DFT results

With HSE06, we obtain for BaPbTi2O6 in P4mm a magnetic moment of 0.00 μ_B/atom. Calculations on NaAu4Zn4 in No. 127 with r²SCAN yield a magnetic moment of 0.00 μ_B/atom. Calculations on TaOsSb in No. 62 with r²SCAN yield a magnetic moment of 0.00 μ_B/atom. With r²SCAN+rVV10, we obtain for Tl2SrSnSe3 in No. 160 a magnetic moment of 0.00 μ_B/atom. Calculations on LaPd2Si2 in I4/mmm with LDA yield a magnetic moment of 0.00 μ_B/atom. Calculations on BaPbSn2O6 in Imm2 with r²SCAN yield a magnetic moment of 0.00 μ_B/atom. Calculations on BaMgGeH in No. 129 with r²SCAN+rVV10 yield a magnetic moment of 0.00 μ_B/atom. Calculations on Na2WO4 in Fd-3m with PBE0 yield a magnetic moment of 0.00 μ_B/atom. Calculations on TeCl in C2/m with r²SCAN+rVV10 yield a magnetic moment of 0.00 μ_B/atom. With r²SCAN, we obtain for Ac2MgHfO6 in P21/c a magnetic moment of 0.00 μ_B/atom. Calculations on Sr2LaH7 in No. 71 with r²SCAN+rVV10 yield a magnetic moment of 0.00 μ_B/atom. Calculations on GaOF in P41212 with r²SCAN+D4 yield a magnetic moment of 0.00 μ_B/atom. With r²SCAN+rVV10, we obtain for YBr3(ClO2)2 in No. 2 a magnetic moment of 0.00 μ_B/atom. With r²SCAN, we obtain for magnesium monofluoride in No. 129 a magnetic moment of 0.00 μ_B/atom. With r²SCAN+rVV10, we obtain for vanadyl hydroxide in No. 26 a magnetic moment of 0.00 μ_B/atom. Calculations on Zr3Fe8Sn in No. 115 with r²SCAN yield a magnetic moment of 1.31 μ_B/atom. Calculations on SmSI in No. 166 with r²SCAN+rVV10 (remark: 4f moments left out) yield a magnetic moment of 0.00 μ_B/atom. Calculations on PbAl3Te4 in No. 164 with r²SCAN+rVV10 yield a magnetic moment of 0.00 μ_B/atom. Calculations on Y2Au2Tl in No. 127 with r²SCAN yield a magnetic moment of 0.00 μ_B/atom. Calculations on LiTh3AsO5 in No. 166 with r²SCAN yield a magnetic moment of 0.00 μ_B/atom. With r²SCAN, we obtain for boron oxide in No. 220 a magnetic moment of 0.00 μ_B/atom. With r²SCAN, we obtain for Cs3P7 in No. 76 a magnetic moment of 0.00 μ_B/atom. Calculations on Ca6ZrO8 in No. 225 with r²SCAN yield a magnetic moment of 0.00 μ_B/atom. Calculations on BiSn2Te2 in No. 166 with r²SCAN yield a magnetic moment of 0.00 μ_B/atom.